{"formula": "Ba3ZrS5", "sg": "I4/mcm", "case": "(110) surface, ending in half a plane of Ba2S2 over BaS2, from the bulk band edges", "xc": "HSE", "electron affinity [eV]": 2.57}